Crystal & Symmetry & Theory & Result \\
\hline
Sc$_3$SnN & Pm$\bar{3}$m & DFT (r2SCAN) & plasma energy 3.71 eV; v$_F$,rms 4.02 ×10⁵ m/s; bulk resistivity × electron mean free path 14.4 ×10⁻¹⁶ Ω m² \\
Nb$_2$V$_2$W & Cmcm & DFT (r2SCAN) & electric field gradient V$_{zz}$ at W -4.20 ×10²¹ V/m²; W quadrupolar asymmetry parameter η$_Q$ 0.87 \\
Y$_3$Ni$_8$Ag & R3m & DFT (r2SCAN) & Y 4d orbital occupancy per atom 2.4; Y 4d-band center vs. E$_F$ (occupied states) -2.56 eV; Ni 3d orbital occupancy per atom 8.9; Ni 3d-band center vs. E$_F$ (occupied states) -1.77 eV; Ag 4d orbital occupancy per atom 9.8; Ag 4d-band center vs. E$_F$ (occupied states) -5.08 eV \\
Sc2CoCu & Fm-3m & DFT (r2SCAN) & Sc 3d orbital occupancy per atom 2.0; Sc 3d-band center vs. E$_F$ (occupied states) -1.86 eV; Co 3d orbital occupancy per atom 7.9; Co 3d-band center vs. E$_F$ (occupied states) -1.94 eV; Cu 3d orbital occupancy per atom 9.7; Cu 3d-band center vs. E$_F$ (occupied states) -3.46 eV \\
HfTiCo2Cu2Al2 & P-4m2, #115 & DFT (r2SCAN) & average QTAIM charge of Hf 1.44 e; average QTAIM charge of Ti 1.34 e; average QTAIM charge of Co -1.45 e; average QTAIM charge of Cu -1.22 e; average QTAIM charge of Al 1.28 e \\
Ti$_{10}$Sn$_7$ & P$\bar{3}$1m & DFT (r2SCAN) & bulk modulus K 108 GPa \\
La$_3$Mg$_4$Ge$_4$ & Immm & DFT (r2SCAN) & La 5d orbital occupancy per atom 2.4; La 5d-band center vs. E$_F$ (occupied states) -1.78 eV; La 4f orbital occupancy per atom 0.1; La 4f-band center vs. E$_F$ (occupied states) -1.53 eV; Ge 4s orbital occupancy per atom 1.5; Ge 4s-band center vs. E$_F$ (occupied states) -8.72 eV \\
Tl$_2$SrPaBr$_8$ & P2/m & r2SCAN+rVV10 & E above hull 86 meV/atom; cohesive energy (E$_{coh}$) 3.69 eV atom⁻¹; D$_{calc}$ 4.94 g/cm³; heat of formation with spin-orbit effects included -1.541 eV atom⁻¹ \\